Mg₅Lu in P4/mmm / rSCAN (remark: doubtful: it includes the strain energy of another functional's geometry) / formation enthalpy: 0.0 eV per atom